Zr substituting for Al at the (211) twin boundary in θ-CuAl$_{2}$ (one solute atom per 0.74 nm²) was studied in PBEsol (remark: not checked against measurements), where its segregation energy from a substitutional site in bulk CuAl2 (negative if bound) (most stable site) equals -0.47 eV.